compound  space group  theory  remark  ω_max(Γ) [cm⁻¹]
In5PAs4  R3m  PBE+D3(BJ)  without LO-TO splitting  312